First-principles data

DFT-HSE06 predicts that ordered Mg0.2Zn0.8Se (P3m1) has a total magnetic moment per atom of 0.00 Bohr magnetons per atom.
r2SCAN+rVV10 gives V2Ga5 (P4/mbm) a total magnetic moment per atom of 0.00 Bohr magnetons per atom.
DFT-PBEsol gives GaZr4N3 (P6_3/mmc) a total magnetic moment per atom of 0.00 Bohr magnetons per atom.
DFT-r2SCAN predicts that NaYSi4 (I-4m2) has a total magnetic moment per atom of 0.00 Bohr magnetons per atom.